Simulation summary

| Formula | Space group | Case | Functional | Result |
|---|---|---|---|---|
| Rh5 Ru3 | Pmm2 | - | MACE-MPA-0 (machine-learned potential) | VRH shear modulus G 151.9 GPa; E_VRH 390.0 GPa; Poisson's ratio (Hill) 0.284; polycrystalline longitudinal elastic wave velocity vl 6.428 km s⁻¹; transverse acoustic velocity vT in polycrystalline form 3.532 km s⁻¹; θD from elastic constants 487.1 K |
| Cr1 Mo4 V8 | C2/m | (001) facet, film 9.1 angstroms in thickness | r²SCAN | average nearest-neighbor distance 2.448 angstrom; film thickness (nucleus to nucleus) 8.118 angstrom; shortest interatomic contact 2.305 angstrom |
| ZrSe2 | P63mc | sheet, 2 layers | LDA | harmonic mean of the directional hole effective masses 0.171 m_0 |
| Cd5ZnSe5Te | P3 | neutral Cd vacancy (site 1 of 3), 36-atom cell | r²SCAN | calculated largest energy gap near the Fermi level 1.148 eV; calculated gap between the highest occupied and lowest unoccupied levels 0.000 eV |
| perovskite YGaO3 | - | (001) facet, film 10.5 angstroms in thickness | HSE06 | calculated Eg 4.4 eV |
| TiSTe | P2/m | I substituting for Te, 1 in 8 | revTPSS | density of states N(E) averaged over approximately EF ± 0.4 eV 0.453 states/eV per atom |
| Sn6SiO8 | F-43m | - | PBEsol | elastic constant C44 27.75 GPa; Poisson's ratio (Hill) 0.285 |
| Al3 Au2 Ba1 | C2/m | (110) facet, film 4.2 angstroms in thickness | r²SCAN | work function Φ 2.5 eV |